Simulation summary

transition-state theory on PBEsol with r²SCAN+rVV10's prefactor gives a single Cr adatom on Pt(111) (remark: the same calculation in r2SCAN+rVV10 missed its lab check on barriers; only a scale, as the barrier is under 3 kT) a rate constant k_hop(400 °C) per path, easiest direction of 2.1e+11 s⁻¹. BEEF-vdW + harmonic transition-state theory on rescaled rev-vdW-DF2 geometries and vibrations gives C penetration into γ-TiAl through its Al-terminated (110) surface (indices of the four-atom cell, 1.5 C atoms/nm², from its most stable site on the surface to that up to 2.15 Å deep) (remark: not checked against measurements) a log10 k (k in s⁻¹) at 200 °C of -1.7, a log10 k (k in s⁻¹) at 300 °C of 0.9 and a log10 k (k in s⁻¹) at 400 °C of 2.7. r²SCAN ΔSCF on r²SCAN+rVV10 geometries gives an O atom (in OH; bonded to H, and to Si of the surface) of reacted H2O2 (split into 2 × OH (on Si)) on Cl-terminated Si0.5Ge0.5(100)-(2×1) (one Cl per dimer atom) (surface coverage 0.82 nm⁻²) (remark: not checked against measurements; one random arrangement of the alloy; other products may be lower) a shift in oxygen 1s binding energy from that of oxygen bonded to hydrogen and oxygen in H2O2 vapor of -2.99 eV, an initial-state contribution to the O 1s XPS shift relative to O bonded to H and O in the isolated H2O2 molecule of -0.28 eV and a final-state effect on the O 1s CLS relative to gaseous H2O2 (O bonded to H and O) of -2.71 eV. LAK on r²SCAN geometries predicts that an O atom (bonded to 2 Ga and 1 Zn at 1.85 to 1.93 Å) in amorphous InGaZnO_x (In/Ga/Zn molar ratio 1/3/6) (pristine structure from quench run 5) (remark: such values missed their lab check; a learned potential made the glass) has a NQCC C_Q for ¹⁷O of 4.05 MHz. RPBE on rescaled r²SCAN geometries predicts that a free-standing 1.83 nm diameter [110] nanowire of RuAl (Pm-3m) (84 atoms per repeat, as Al42Ru42, 300 K, current along the wire) (remark: not checked against measurements; functionals differ widely on its moments; the k-mesh may miscount a channel) has a ballistic quantum conductance at ΔEF = -0.2 eV of 17.5 G₀, a ballistic quantum conductance at ΔEF = -0.1 eV of 18.0 G₀, a ballistic quantum conductance at ΔEF = +0.1 eV of 14.4 G₀ and a ballistic quantum conductance at ΔEF = +0.2 eV of 14.6 G₀. RPBE predicts that S diffusion along the Σ19 (331)[1-10] symmetric tilt grain boundary in fcc Cu (remark: the same calculation in r2SCAN missed its lab check) has a solute segregation energy from the preferred site in bulk copper (negative for binding) of -0.56 eV. rev-vdW-DF2 gives the band of the torsion of CH3 bonded to C (2 modes per cell) at the reacting site before the step O-SiH2(NHtBu)* + H2O → O-SiH2(OH)* + tBuNH2 (earlier: SiH2(NHtBu)2 binds at O-H and loses NHtBu as tBuNH2) on amorphous InGaZnO4 with 6.9 OH per nm² (1.2 nm² cell) (remark: such values missed their lab check in r2SCAN+rVV10; one small patch, and a learned potential made the glass) an ω_harm (intensity-weighted mean) of 284 cm^-1. ωB97M-V/SMD//B3LYP-D4 with 12 explicit outer waters gives [Zr(C2H4NO2)(C2H5NO2)(OH)(H2O)3]²⁺ in aqueous solution (pentagonal bipyramidal, singlet, ligand bound by 1 amine N and 2 carboxyl O, protonated at amine N; ligand, in any protonation state: glycinate) a sum of IAO charges on the outer-shell water molecules of 0.40 e. DFT-r2SCAN gives an O atom (bonded to 4 Zn; 3.98 Å from the defect) at an O vacancy holding two H (charge +2; as one H on metal and a hydroxyl; the missing O was bonded to 2 In and 2 Zn; nearest metals Zn at 1.8 Å, In at 2.4 Å, In at 2.4 Å, Zn at 2.8 Å and Zn at 3.6 Å) in In-Zn-O in the amorphous phase (In:Zn at. ratio 1:5) (remark: such values missed their lab check; a learned potential made the glass) a NQCC C_Q for ¹⁷O of 1.87 MHz and a quadrupole asymmetry parameter η of 0.86. DFT-r2SCAN gives Zn migration by the interstitial mechanism in HfSiO4 (I41/amd) (path: the lowest for long-range travel along one line, charge 0) (remark: a rival form or path lies close; not checked against measurements) a migration barrier at a hydrostatic volumetric strain of -1.5% of 0.453 eV, a migration barrier at a hydrostatic volumetric strain of +1.5% of 0.518 eV, an activation energy for migration under -2% biaxial strain in the (001) plane of 0.686 eV, an activation energy for migration under +2% biaxial strain in the (001) plane of 0.219 eV, an Em under [100] uniaxial stress at -1% strain (most favourable orientation) of 0.556 eV and an Em under [100] uniaxial stress at +1% strain (most favourable orientation) of 0.449 eV. LAK on r²SCAN geometries gives an O atom (bonded to 3 In and 1 Ga at 1.90 to 2.26 Å) in amorphous In-Ga oxide (In:Ga = 3:1) (defect-free, quenched sample 8) (remark: such values missed their lab check; a learned potential made the glass) a NQCC C_Q for ¹⁷O of 2.83 MHz. rev-vdW-DF2 predicts that the reaction Si3H8* → SiH3SiH2* + SiH3* on Co/Si-terminated CoSi(100) precovered with 3.4 CH2CHCH2 per nm² (1.17 nm² cell) (remark: this method missed its lab check on clean surfaces' barriers; the layer rearranges into a higher form than its reference, and a lower one may exist; the barrier may be far too high, as the path may not begin at the reactant's lowest pose; a lower path, on which other bonds change too, may exist) has a transition-state energy relative to the separately adsorbed products of 2.98 eV. DD-r²SCAN predicts that iridium on the germanium site in rutile GeO2 (P4_2/mnm, No. 136) (lowest formation energy configuration for each q) (remark: the supercell may bias an open shell's anisotropy; not checked against measurements) has a minimum principal component of the elastic dipole tensor, charge state +1, Fermi level at the valence band maximum (positive for expansion) of 5.7 eV, a middle of the three eigenvalues of the elastic dipole P, charge state q = +1, Fermi level pinned at the VBM, P > 0 for expansion of 6.5 eV and a largest principal elastic dipole component, q = +1, Fermi level referenced to and set at the VBM (positive sign for lattice dilation) of 13.9 eV. DFT-r2SCAN predicts that a Zn atom (bonded to 5 O; 3.67 Å from the defect) at interstitial H (charge +1; as a hydroxyl; nearest metals Ga at 2.4 Å, Ga at 2.5 Å, Ga at 2.7 Å, Ga at 3.1 Å and Ga at 3.4 Å) in Ga-Zn-O in the amorphous phase (Ga:Zn at. ratio 5:1) (remark: such values missed their lab check; a learned potential made the glass; includes a lasting rearrangement of the glass) has a ⁶⁷Zn NMR quadrupolar coupling parameter C_Q of 34.5 MHz and a quadrupole asymmetry parameter η of 0.60. DFT-HSE06 predicts that hydrogen interstitial close to the amorphous ZrO2/amorphous Al2O3 interface (on the a-Al2O3 side, 1.4 Å from interface 2, bonds: 1 O at charge +1, 1 Zr at charge -1) (remark: one site in one model; includes a wider rearrangement of the stack; the H stays a proton, with its electrons on the stack's own atoms; its depth differs with its charge; this method missed its lab check) has a disproportionation energy U_eff for 2 D^q → D^(q+1) + D^(q−1), q = 0 of -1.46 eV. r²SCAN+rVV10 predicts that Tb:Hf0.5Zr0.5O2 in the antipolar Pbca phase, 18.8 cation% Tb, with compensating V_O on 4.69% of O sites (σ = 0, single SQS configuration, Hf13Zr13Tb6O61) (remark: the antipolar phase is strongly distorted; a more distorted form of the stress-free antipolar phase is lower) has a crystal volume per cation-sublattice site of 34.41 Å³. RPBE predicts that diffusion of the interstitial Cu in bulk WC-type TaN (remark: not checked against measurements; a path might leave an antisite behind) has a migration barrier Em of 3.78 eV. r²SCAN ΔSCF on r²SCAN+rVV10 geometries gives an O atom (in C6H18N3O3Ti; bonded to O and C, and to Ti of the surface) of the adsorbed product of the step O-Ti(NMe2)3* + O3 → O-Ti(NMe2)2(NMeCH2-OOOH)* (earlier: Ti(NMe2)4 binds at O-H and loses NMe2 as HNMe2) on hydroxylated anatase TiO2(001), with 4.7 terminal OH per nm² (coverage 0.78 per nm²) (remark: not checked against measurements; the real surface's full reconstruction is left out; the product may have lower forms) an initial-state O 1s CLS vs O bonded to O in O3(g) of -0.31 eV. HSE06 on r²SCAN geometries predicts that a Ga atom (bonded to 4 O; 2.92 Å from the defect) at interstitial H (charge -1; as a hydroxyl; nearest metals Zn at 2.2 Å, Zn at 2.5 Å, Ga at 2.5 Å, Ga at 2.7 Å and Ga at 2.7 Å) in Ga-Zn-O in the amorphous phase (Ga:Zn at. ratio 2:1) (remark: such values missed their lab check; a learned potential made the glass; the structure isn't a minimum in HSE06; metals trap two of the electrons; includes a lasting rearrangement of the glass) has a ⁷¹Ga quadrupolar coupling constant C_Q of 5.0 MHz. transition-state theory on r²SCAN+rVV10 gives the reaction O-GaEt2* + N2O → O-GaEt(OEt)* + N2 (oxidant's insertion; following O-H* + GaEt3 → O-GaEt2* + C2H6; the grafted Ga is bonded to one O and one OH of the surface) on hydroxylated β-Ga2O3(010), with 5.8 terminal OH and 5.8 bridging OH per nm² (1.37 nm² cell) (remark: not checked against measurements) a log rate (base 10, s⁻¹ per free site) with the gas at 1 Torr as the initial state, at 100 °C of -18.8, a log rate (base 10, s⁻¹ per free site) with the gas at 1 Torr as the initial state, at 200 °C of -14.2, a log rate (base 10, s⁻¹ per free site) with the gas at 1 Torr as the initial state, at 300 °C of -11.1, a log rate (base 10, s⁻¹ per free site) with the gas at 1 Torr as the initial state, at 400 °C of -8.9, a common logarithm of the rate constant in s⁻¹ for the adsorbed reactant to cross the barrier at 100 °C of -14.1 and a common logarithm of the rate constant in s⁻¹ for the adsorbed reactant to cross the barrier at 200 °C of -8.4. DD-RSH-CAM predicts that scandium on the molybdenum site in 2H-MoTe2 has a nearest-neighbour distance dNN of Sc (neighbour: Te), charge 0 of 2.82 Å, a displacement of Sc from the lattice site in charge state 0 of 0.02 Å, a nearest-neighbour distance dNN of Sc (neighbour: Te), charge -1 of 2.81 Å, a displacement of Sc from the lattice site in charge state -1 of 0.04 Å, a nearest-neighbour distance dNN of Sc (neighbour: Te), charge -2 of 2.82 Å and a displacement of Sc from the lattice site in charge state -2 of 0.04 Å. PBEsol on HSE06 geometries predicts that interstitial H (charge +1; 1.4 Å into the amorphous Hf0.5Zr0.5O2 from the SiO2/Hf0.5Zr0.5O2 interface nearest the channel's lower face; nearest its centre are H at 0.0 Å, O at 1.0 Å and O at 1.9 Å) in a stack of Hf0.5Zr0.5O2/SiO2 on Si(001) (remark: atoms' shifts narrowly missed their lab check; one small model of the interface) has a change in initial-state Zr 3d binding energy caused by the defect at one atom 2.8 Å from its centre of 0.05 eV, a change in initial-state O 1s binding energy caused by the defect at one atom 2.9 Å from its centre of 0.01 eV, a change in initial-state Si 2p binding energy caused by the defect at one atom 3.1 Å from its centre of 0.28 eV, a change in O 1s binding energy on introducing the defect (initial-state model, 2-atom average for the lower-valued of 2 kinds of site 3.2 Å from the defect centre) of 0.02 eV, a mean initial-state O 1s core-level shift (CLS) in binding energy due to the defect for 2 atoms at 3.2 Å from its centre (higher in value of 2 inequivalent sets there) of 0.16 eV and a defect-induced initial-state O 1s binding-energy shift averaged over 2 atoms 3.5 Å from the defect center of -0.11 eV. DFT-HSE06 predicts that sulfur on the oxygen site in ordered Hf0.5Zr0.5O2 (Pc, No. 7) (O site, 2 Hf + 1 Zr neighbours at a mean 2.11 Å, net moment 1 μB at charge +3 and 0 μB at charge +2, metastable form at charge +3) (remark: one charge is never the lowest (negative U); from an extrapolated curve; such barriers missed their lab check, and real ones can be far lower) has a classical electron trapping barrier from configuration-coordinate potential energy curves, defect charge +3 before capture of 2.15 eV. rev-vdW-DF2 predicts that the reaction IrCp(CO)* → Ir(Cp)* + CO* on Ir(100) (remark: an earlier saddle may be higher) has a r(Ir···O) of the scissile bond in the transition structure of 2.40 Å, a modulus of the imaginary harmonic frequency of the transition structure on a rigid slab of 89 cm^-1, a total net Bader charge of the adsorbed species in the TS geometry of -0.50 e and a ZPE correction to Ea,fwd of -0.05 eV. DFT-HSE06 predicts that phosphorus on the silicon site complexed with a hydrogen interstitial in low quartz (O2Si) (M_tot = 1 μ_B at q = -1, M_tot = 0 μ_B at q = -2, metastable state at q = -1) (remark: one charge is never the lowest (negative U); the pair isn't bound at some charges; such values missed their lab check) has a lattice relaxation energy in charge state -1, starting from the relaxed structure of charge state -2 of 1.55 eV, a Huang–Rhys factor for lattice relaxation after the charge-state change -2 → -1, evaluated in charge state -1 of 50, an effective phonon energy at charge -1, -1/-2 configuration coordinate of 26 meV, a lattice relaxation energy in charge state -2, starting from the relaxed structure of charge state -1 of 1.81 eV, a Huang–Rhys factor for lattice relaxation after the charge-state change -1 → -2, evaluated in charge state -2 of 52 and an effective phonon energy at charge -2, -1/-2 configuration coordinate of 30 meV. rev-vdW-DF2//r²SCAN+rVV10 gives the reaction BH2* → BH* + H* (decomposition of an adsorbed fragment; the group's H moves to a surface Si atom that is three or more bonds from its site, and its B atom bonds to a surface Si atom that is two bonds from its site) at the two atoms of one dimer (Si-BH2 and Si-H) on otherwise clean Si(001)-(2×1) with one subsurface C atom directly below the reaction site (2.36 nm² supercell) (remark: r2SCAN+rVV10 missed its lab check on barriers; may be too high, as neighbouring dimers tilt alike at a saddle; the surface rearranged as it relaxed) a forward reaction barrier, Ea,fwd of 0.86 eV. transition-state theory on RPBE with PBEsol's prefactor gives an adsorbed Ta monomer at a type-B step (triangular microfacet) on Hf(0001) (remark: the same calculation in r2SCAN+rVV10 missed its lab check on barriers; the adatom is metastable, as it's lower once it enters or rearranges the surface; the prefactor is assumed, and may be tenfold off) a frequency per pathway of exchange descent at the step edge at 25 °C of 5e+10 s⁻¹. CCSD(T)//ωB97X-D3(BJ) gives the ionizing electron collision with gas-phase C2F5CH=CH2 that yields the CF3CFCHCH2 cation, a neutral F atom and 2 free electrons (parent molecule: 3,3,4,4,4-pentafluoro-1-butene) an Eth (thermochemical, 0 K) of 12.98 eV. PBE0-D3(BJ)/SMD//B3LYP-D4 with no outer waters predicts that the aqueous equilibrium [Ge(H2O)4]²⁺ + C3H2O4²⁻ ⇌ [Ge(C3H2O4)(H2O)] + 3 H2O (ligand, in any protonation state: malonate) (remark: the same calculation in ωB97M-V/SMD missed its lab check; the method's mean absolute error on like measurements is 10.0 log units) has a binding constant expressed as log10 K at 25 °C of 29.3. ωB97X-D3(BJ) gives the gas-phase protolysis AlH(CH3)2 + HN(CH3)2 → AlH(N(CH3)2)(CH3) + CH4 an entropy change from separated reactants to the transition state on the singlet potential energy surface at 298 K and 1 bar of -174.2 J/(mol K) and a ZPE correction to the singlet barrier height measured from the isolated reactants of -3.8 kJ/mol. r²SCAN-D4//ωB97X-D3(BJ) predicts that the gas-phase dissociation CrCpF → CrF + Cp (remark: not checked against measurements) has an energy required to break the bond at T = 0 K of 2.99 eV. r²SCAN+rVV10 predicts that the band of the Si-N stretch of NH2 bonded to Hf and Si (4 modes per cell) at the reacting site after the step N-H* + Hf(OMe)4 → N-Hf(OMe)3* + MeOH on β-Si3N4(0001) (NH2: 6.0 nm⁻², NH: 6.0 nm⁻²) (1.5 nm² surface cell) (remark: the product may have lower forms) has an average length of the stretching bonds of 1.748 Å, an axial component of the bond's Cartesian interatomic force constant of 17.7 eV/Å² and an assigned motion's contribution to the vibrational band of 60 %.